Relaxed structures from a DFT study of interstitial Ge at the 90° Shockley partial in Si (Fd-3m)

They can include metastable forms and reference structures, such as a clean host or a free molecule. Learned potentials proposed many of the starting structures, and made any amorphous part.

The defect in the dipole's cell (GeSi576), relaxed in r2SCAN:
577
Lattice="18.8602 -18.9094 0.0129 21.0645 18.9094 -0.0214 0 0 15.3992" pbc="T T T"
Si 19.646 -16.149 0.015
Si 21.833 -15.347 0.018
Si 15.072 -13.003 0.011
Si 21.741 -12.99 0.012
Si 17.293 -12.206 0.014
Si 23.926 -12.16 0.013
Si 10.548 -9.871 0.011
Si 17.261 -9.841 0.011
Si 23.902 -9.818 0.01
Si 19.486 -9.055 0.011
Si 19.515 -6.695 0.012
Si 26.133 -6.694 0.006
Si 8.26 -5.884 0.005
Si 15.069 -5.898 0.004
Si 21.742 -5.905 0.011
Si 28.348 -5.924 0.032
Si 28.406 -3.575 0.045
Si 34.83 -3.647 0.007
Si 15.166 -3.532 0.003
Si 21.839 -3.546 0.014
Si 3.685 -2.756 0.017
Si 17.439 -2.757 0.004
Si 24.069 -2.756 0.011
Si 17.736 -0.407 0.011
Si 1.1 0.399 0.028
Si 20.258 2.747 0.004
Si 34.021 2.691 0.011
Si 7.342 2.791 0.001
Si 13.743 2.896 0.016
Si 29.326 3.415 0.025
Si 22.509 3.542 0.001
Si 36.229 3.541 0.004
Si 15.952 3.607 0.006
Si 29.361 5.816 0.007
Si 16.015 5.942 0.009
Si 22.618 5.901 0
Si 31.608 6.635 -0.008
Si 18.226 6.711 0.002
Si 24.864 6.675 -0.001
Si 24.894 9.043 -0.002
Si 11.645 9.063 -0.005
Si 18.25 9.057 0.005
Si 13.854 9.816 0.034
Si 20.458 9.848 -0.002
Si 27.131 9.822 0.001
Si 20.426 12.203 -0.002
Si 27.105 12.2 -0.006
Si 16.03 12.93 0
Si 22.634 12.994 -0.006
Si 22.543 15.353 -0.007
Si 18.121 16.129 0.002
Si 3.361 -0.396 0.078
Si 7.632 0.428 0.07
Si 13.837 12.145 0.075
Si 30.625 -2.833 0.204
Si 13.345 0.614 0.262
Si 31.224 -0.633 0.89
Si 11.134 0.618 1.255
Si 11.719 -3.424 1.804
Si 33.43 -0.623 1.761
Si 10.578 2.868 1.761
Si 16.337 -16.147 1.939
Si 18.535 -15.344 1.943
Si 18.428 -12.988 1.936
Si 25.026 -12.959 1.923
Si 13.899 -12.259 1.933
Si 20.634 -12.197 1.936
Si 13.893 -9.865 1.926
Si 20.599 -9.842 1.933
Si 27.189 -9.82 1.91
Si 16.132 -9.064 1.937
Si 29.407 -9.097 1.931
Si 9.431 -9.04 1.935
Si 22.807 -9.042 1.935
Si 29.405 -6.777 1.941
Si 16.164 -6.688 1.94
Si 22.833 -6.693 1.934
Si 9.435 -6.636 1.925
Si 18.41 -5.909 1.938
Si 25.048 -5.911 1.929
Si 11.687 -5.824 1.866
Si 25.135 -3.56 1.931
Si 4.836 -3.532 1.945
Si 18.51 -3.545 1.942
Si 20.758 -2.752 1.934
Si 14.055 -2.701 1.907
Si 21.026 -0.4 1.921
Si 27.596 -0.436 1.897
Si 23.291 0.393 1.879
Si 37.747 0.405 1.912
Si 23.611 2.742 1.919
Si 4.079 2.761 1.933
Si 16.964 2.757 1.935
Si 32.735 3.374 1.923
Si 19.189 3.548 1.93
Si 25.905 3.495 1.917
Si 6.229 3.608 1.905
Si 12.712 3.73 1.922
Si 32.722 5.794 1.914
Si 19.296 5.903 1.928
Si 25.985 5.871 1.918
Si 12.736 6.037 1.933
Si 28.248 6.63 1.941
Si 14.953 6.734 1.938
Si 21.52 6.698 1.923
Si 8.344 6.767 1.864
Si 28.266 9.03 1.926
Si 21.556 9.057 1.925
Si 17.159 9.842 1.934
Si 23.781 9.846 1.921
Si 17.129 12.182 1.937
Si 23.757 12.211 1.922
Si 19.319 12.984 1.928
Si 25.979 13.012 1.918
Si 19.228 15.334 1.924
Si 21.411 16.142 1.919
Si 21.109 18.502 1.924
Si 31.602 -6.024 2.036
Si 33.777 -2.926 1.959
Si 27.352 -2.791 1.963
Si 7.06 -2.705 1.954
Si 14.526 -0.372 2.007
Si 4.485 0.414 2.002
Si 16.742 0.403 1.958
Si 30.376 2.648 2.018
Si 14.96 9.059 1.953
Si 31.593 -3.703 2.117
Si 6.797 -0.338 2.107
Si 29.773 0.353 2.368
Si 11.234 -0.34 3.462
Si 34.371 0.353 3.702
Si 9.469 3.684 3.696
Si 26.09 -9.07 3.841
Si 12.777 -9.03 3.842
Si 12.792 -6.631 3.821
Si 24.069 -2.758 3.85
Si 10.66 -2.647 3.752
Si 24.287 -0.404 3.827
Si 36.644 -0.414 3.797
Si 26.51 0.368 3.792
Si 34.008 2.709 3.818
Si 13.685 2.784 3.829
Si 22.512 3.545 3.84
Si 36.227 3.539 3.831
Si 22.623 5.908 3.844
Si 9.452 6.008 3.766
Si 31.609 6.639 3.842
Si 24.869 6.689 3.837
Si 24.908 9.065 3.841
Si 27.145 9.875 3.836
Si 27.145 12.263 3.837
Si 22.625 12.985 3.848
Si 22.527 15.341 3.846
Si 18.131 16.14 3.849
Si 19.655 -16.146 3.869
Si 21.839 -15.342 3.87
Si 15.074 -13.006 3.853
Si 21.737 -12.992 3.862
Si 17.296 -12.21 3.858
Si 23.929 -12.194 3.858
Si 10.548 -9.867 3.854
Si 23.891 -9.852 3.856
Si 17.266 -9.846 3.857
Si 19.49 -9.059 3.857
Si 19.52 -6.7 3.857
Si 26.092 -6.743 3.853
Si 28.307 -6.042 3.859
Si 15.053 -5.87 3.862
Si 21.744 -5.905 3.857
Si 8.323 -5.8 3.858
Si 28.328 -3.736 3.868
Si 34.846 -3.631 3.9
Si 15.123 -3.493 3.869
Si 21.843 -3.55 3.852
Si 8.312 -3.386 3.852
Si 3.662 -2.767 3.866
Si 17.414 -2.743 3.867
Si 3.343 -0.406 3.874
Si 17.708 -0.392 3.922
Si 1.113 0.405 3.853
Si 13.43 0.426 3.901
Si 19.973 0.399 3.872
Si 20.263 2.75 3.853
Si 26.982 2.7 3.873
Si 7.296 2.893 3.857
Si 15.902 3.554 3.859
Si 29.353 5.837 3.898
Si 15.994 5.905 3.864
Si 18.21 6.687 3.855
Si 11.644 6.772 3.854
Si 18.241 9.037 3.857
Si 11.642 9.091 3.862
Si 13.862 9.808 3.885
Si 20.449 9.837 3.854
Si 13.853 12.128 3.921
Si 20.419 12.192 3.854
Si 16.034 12.941 3.875
Si 30.462 -2.875 4.03
Si 29.318 3.441 3.956
Si 7.706 0.603 4.124
Si 29.88 -0.628 4.525
Si 9.909 0.608 5.125
Si 27.681 -0.614 5.55
Si 10.447 2.853 5.629
Si 11.71 -3.433 5.738
Si 33.483 -0.424 5.684
Si 37.726 0.4 5.73
Si 8.358 6.748 5.716
Si 16.312 -16.152 5.785
Si 18.518 -15.355 5.791
Si 18.418 -12.996 5.788
Si 25.025 -12.944 5.797
Si 13.949 -12.201 5.776
Si 20.626 -12.207 5.788
Si 20.589 -9.852 5.786
Si 13.919 -9.826 5.765
Si 27.196 -9.828 5.762
Si 22.796 -9.06 5.781
Si 29.402 -9.066 5.797
Si 9.429 -9.039 5.779
Si 16.153 -9.045 5.779
Si 16.181 -6.679 5.776
Si 22.815 -6.715 5.783
Si 29.401 -6.745 5.804
Si 9.434 -6.641 5.78
Si 31.608 -6.006 5.846
Si 18.424 -5.905 5.78
Si 25.024 -5.945 5.777
Si 11.682 -5.829 5.76
Si 4.823 -3.552 5.782
Si 25.08 -3.61 5.779
Si 18.527 -3.547 5.778
Si 27.287 -2.898 5.768
Si 20.775 -2.751 5.778
Si 33.714 -2.794 5.782
Si 7.031 -2.708 5.771
Si 14.016 -2.694 5.818
Si 21.044 -0.401 5.785
Si 4.323 0.408 5.826
Si 16.582 0.408 5.848
Si 23.275 0.408 5.761
Si 16.952 2.75 5.787
Si 30.644 2.703 5.845
Si 4.082 2.772 5.784
Si 23.587 2.756 5.772
Si 19.186 3.54 5.778
Si 25.859 3.532 5.769
Si 32.87 3.524 5.764
Si 6.238 3.63 5.802
Si 12.659 3.586 5.756
Si 12.704 5.931 5.766
Si 19.295 5.898 5.779
Si 25.967 5.901 5.769
Si 32.792 5.894 5.76
Si 14.917 6.696 5.79
Si 21.523 6.689 5.774
Si 28.212 6.707 5.771
Si 14.939 9.035 5.81
Si 21.557 9.049 5.776
Si 28.25 9.079 5.766
Si 17.148 9.814 5.786
Si 23.782 9.835 5.771
Si 17.127 12.154 5.789
Si 23.754 12.2 5.77
Si 19.312 12.986 5.779
Si 25.975 12.993 5.769
Si 19.228 15.343 5.779
Si 21.414 16.146 5.775
Si 21.123 18.511 5.759
Si 31.587 -3.685 5.892
Si 6.53 -0.374 5.885
Si 14.261 -0.333 5.948
Si 31.307 0.397 6.006
Si 9.816 -0.373 7.31
Si 26.716 0.333 7.537
Si 10.409 -2.681 7.596
Si 24.41 -0.407 7.628
Si 34.512 0.384 7.615
Si 27.01 2.699 7.65
Si 9.466 3.678 7.589
Si 9.443 6.001 7.643
Si 19.644 -16.149 7.721
Si 21.832 -15.348 7.721
Si 15.077 -12.993 7.709
Si 21.74 -12.991 7.714
Si 17.297 -12.201 7.714
Si 23.925 -12.161 7.713
Si 10.551 -9.853 7.705
Si 17.264 -9.836 7.71
Si 23.899 -9.82 7.709
Si 19.489 -9.052 7.711
Si 12.788 -9.047 7.692
Si 26.107 -9.039 7.687
Si 12.816 -6.664 7.672
Si 19.517 -6.692 7.711
Si 26.126 -6.7 7.701
Si 8.261 -5.883 7.707
Si 15.071 -5.894 7.704
Si 21.744 -5.903 7.709
Si 28.34 -5.937 7.723
Si 28.381 -3.595 7.719
Si 34.807 -3.62 7.693
Si 8.187 -3.51 7.698
Si 15.167 -3.529 7.704
Si 21.843 -3.544 7.708
Si 3.686 -2.757 7.723
Si 17.44 -2.756 7.705
Si 24.074 -2.753 7.698
Si 17.734 -0.406 7.714
Si 36.723 -0.407 7.678
Si 1.094 0.398 7.743
Si 19.972 0.398 7.696
Si 20.257 2.747 7.706
Si 34.026 2.72 7.691
Si 7.342 2.792 7.702
Si 13.743 2.896 7.718
Si 22.506 3.543 7.703
Si 29.296 3.515 7.653
Si 15.952 3.606 7.709
Si 36.237 3.552 7.699
Si 16.016 5.941 7.714
Si 22.618 5.902 7.703
Si 29.35 5.886 7.662
Si 11.647 6.744 7.686
Si 18.227 6.71 7.706
Si 24.862 6.679 7.701
Si 31.611 6.661 7.677
Si 24.894 9.046 7.7
Si 11.644 9.067 7.697
Si 18.251 9.055 7.712
Si 13.849 9.833 7.733
Si 20.459 9.849 7.701
Si 27.13 9.828 7.71
Si 20.427 12.204 7.703
Si 27.105 12.204 7.701
Si 16.019 12.951 7.699
Si 22.635 12.995 7.698
Si 22.543 15.353 7.699
Si 18.108 16.138 7.696
Si 30.591 -2.851 7.831
Si 3.357 -0.397 7.787
Si 7.633 0.429 7.772
Si 13.825 12.169 7.77
Si 13.346 0.614 7.964
Si 31.165 -0.587 8.12
Si 11.134 0.618 8.956
Si 33.29 -0.58 9.366
Si 11.72 -3.425 9.505
Si 29.691 0.461 9.478
Si 10.579 2.869 9.461
Si 16.321 -16.15 9.645
Si 18.523 -15.348 9.645
Si 18.423 -12.991 9.638
Si 25.027 -12.957 9.624
Si 13.903 -12.249 9.631
Si 20.63 -12.2 9.637
Si 13.896 -9.858 9.625
Si 20.596 -9.844 9.633
Si 27.189 -9.815 9.61
Si 16.135 -9.061 9.637
Si 29.406 -9.087 9.632
Si 9.433 -9.044 9.637
Si 22.804 -9.045 9.635
Si 29.398 -6.764 9.642
Si 16.167 -6.685 9.64
Si 22.83 -6.696 9.633
Si 9.436 -6.639 9.627
Si 18.413 -5.907 9.638
Si 25.045 -5.916 9.627
Si 11.688 -5.825 9.567
Si 25.126 -3.566 9.624
Si 18.515 -3.544 9.641
Si 33.744 -2.867 9.634
Si 20.765 -2.752 9.632
Si 27.345 -2.814 9.646
Si 14.056 -2.701 9.608
Si 27.554 -0.463 9.561
Si 21.037 -0.4 9.617
Si 23.306 0.389 9.567
Si 37.703 0.399 9.633
Si 23.617 2.737 9.615
Si 30.366 2.738 9.593
Si 4.079 2.761 9.635
Si 16.965 2.755 9.638
Si 32.732 3.411 9.586
Si 19.192 3.546 9.633
Si 25.911 3.491 9.604
Si 6.23 3.61 9.606
Si 12.712 3.732 9.623
Si 32.727 5.819 9.598
Si 19.298 5.9 9.631
Si 25.991 5.866 9.613
Si 12.736 6.04 9.633
Si 28.258 6.615 9.643
Si 14.95 6.743 9.638
Si 21.522 6.697 9.627
Si 8.344 6.771 9.564
Si 28.271 9.02 9.633
Si 21.558 9.056 9.628
Si 23.783 9.845 9.624
Si 17.153 9.851 9.633
Si 17.118 12.195 9.634
Si 23.759 12.21 9.625
Si 19.311 12.99 9.626
Si 25.982 13.008 9.625
Si 19.213 15.341 9.622
Si 21.399 16.144 9.62
Si 21.079 18.502 9.632
Si 31.585 -5.983 9.73
Si 4.838 -3.535 9.65
Si 7.061 -2.706 9.656
Si 14.527 -0.373 9.709
Si 4.487 0.415 9.705
Si 16.743 0.401 9.661
Si 14.954 9.071 9.651
Si 31.574 -3.651 9.775
Si 6.798 -0.339 9.808
Si 11.234 -0.342 11.162
Si 31.093 0.655 11.265
Si 34.204 0.327 11.409
Si 9.47 3.686 11.396
Si 26.089 -9.068 11.542
Si 12.776 -9.036 11.543
Si 12.792 -6.635 11.522
Si 24.074 -2.764 11.55
Si 10.66 -2.649 11.453
Si 24.304 -0.41 11.518
Si 36.552 -0.421 11.506
Si 1.105 0.403 11.549
Si 26.53 0.367 11.482
Si 33.941 2.69 11.508
Si 13.685 2.784 11.528
Si 22.521 3.539 11.541
Si 36.186 3.513 11.531
Si 22.63 5.903 11.544
Si 9.452 6.011 11.466
Si 31.617 6.625 11.544
Si 24.878 6.68 11.537
Si 24.913 9.057 11.542
Si 27.153 9.855 11.547
Si 27.149 12.249 11.543
Si 22.623 12.985 11.546
Si 22.522 15.342 11.543
Si 18.113 16.148 11.547
Si 19.648 -16.147 11.569
Si 21.834 -15.342 11.57
Si 15.058 -13.025 11.553
Si 21.735 -12.992 11.562
Si 17.282 -12.222 11.559
Si 23.927 -12.194 11.558
Si 10.548 -9.878 11.556
Si 17.26 -9.855 11.557
Si 23.89 -9.851 11.557
Si 19.485 -9.065 11.558
Si 19.519 -6.704 11.557
Si 26.091 -6.74 11.555
Si 28.306 -6.031 11.566
Si 15.053 -5.872 11.563
Si 21.744 -5.908 11.557
Si 8.324 -5.806 11.561
Si 28.292 -3.723 11.579
Si 21.846 -3.552 11.552
Si 34.818 -3.602 11.585
Si 15.125 -3.494 11.569
Si 8.313 -3.39 11.553
Si 3.658 -2.766 11.564
Si 17.417 -2.744 11.567
Si 3.338 -0.406 11.571
Si 17.716 -0.394 11.622
Si 13.43 0.426 11.601
Si 19.985 0.396 11.573
Si 20.27 2.747 11.554
Si 26.987 2.693 11.561
Si 7.298 2.894 11.557
Si 29.332 3.361 11.64
Si 15.901 3.555 11.557
Si 29.375 5.786 11.597
Si 15.993 5.907 11.56
Si 18.209 6.689 11.553
Si 11.644 6.777 11.554
Si 18.238 9.039 11.552
Si 11.639 9.098 11.563
Si 13.855 9.828 11.58
Si 20.447 9.838 11.552
Si 13.838 12.154 11.616
Si 20.415 12.194 11.55
Si 16.019 12.964 11.566
Ge 30.464 -2.846 11.777
Si 7.71 0.605 11.823
Si 29.848 -0.691 12.696
Si 9.911 0.609 12.824
Si 27.587 -0.613 13.306
Si 10.447 2.853 13.328
Si 11.709 -3.436 13.437
Si 37.702 0.39 13.413
Si 8.358 6.75 13.416
Si 21.109 18.51 13.449
Si 16.295 -16.161 13.481
Si 18.504 -15.361 13.49
Si 18.412 -13.002 13.487
Si 25.025 -12.943 13.496
Si 13.938 -12.217 13.479
Si 20.62 -12.211 13.487
Si 20.585 -9.856 13.486
Si 13.913 -9.839 13.466
Si 27.196 -9.826 13.463
Si 9.431 -9.053 13.482
Si 16.148 -9.053 13.479
Si 22.792 -9.064 13.481
Si 29.401 -9.062 13.498
Si 9.434 -6.65 13.482
Si 16.178 -6.685 13.476
Si 22.81 -6.72 13.484
Si 29.4 -6.739 13.512
Si 25.02 -5.952 13.482
Si 18.423 -5.909 13.48
Si 11.681 -5.835 13.46
Si 4.822 -3.553 13.478
Si 25.065 -3.62 13.491
Si 18.528 -3.549 13.478
Si 27.269 -2.908 13.496
Si 20.778 -2.754 13.479
Si 33.726 -2.812 13.51
Si 7.03 -2.709 13.468
Si 14.016 -2.696 13.517
Si 33.401 -0.46 13.469
Si 21.059 -0.404 13.485
Si 4.326 0.409 13.519
Si 16.584 0.407 13.545
Si 23.298 0.399 13.463
Si 16.953 2.749 13.484
Si 23.599 2.749 13.474
Si 4.083 2.773 13.481
Si 19.187 3.539 13.475
Si 25.874 3.52 13.471
Si 32.856 3.491 13.48
Si 6.239 3.631 13.5
Si 12.659 3.587 13.454
Si 12.704 5.932 13.463
Si 19.296 5.898 13.476
Si 25.975 5.886 13.47
Si 32.781 5.867 13.471
Si 28.236 6.644 13.488
Si 14.916 6.699 13.484
Si 21.524 6.687 13.47
Si 14.937 9.04 13.5
Si 21.557 9.048 13.472
Si 28.263 9.036 13.473
Si 17.145 9.818 13.477
Si 23.783 9.832 13.468
Si 17.123 12.16 13.475
Si 23.753 12.197 13.466
Si 19.309 12.986 13.475
Si 25.974 12.992 13.465
Si 19.22 15.341 13.471
Si 21.407 16.146 13.469
Si 31.609 -6.011 13.567
Si 6.532 -0.374 13.58
Si 14.262 -0.334 13.647
Si 30.657 2.601 13.584
Si 31.609 -3.695 13.659
Si 31.259 0.319 14.162
Si 9.815 -0.373 15.008
Si 10.409 -2.681 15.294
Si 26.703 0.342 15.292
Si 34.528 0.353 15.341
Si 9.466 3.677 15.287
Si 9.443 5.999 15.342
Si 12.784 -9.057 15.393
Si 26.11 -9.035 15.388
Si 12.813 -6.67 15.372
Si 8.186 -3.51 15.396
Si 24.405 -0.41 15.357
Si 36.741 -0.416 15.375
Si 19.975 0.397 15.392
Si 27.009 2.696 15.369
Si 11.647 6.741 15.384
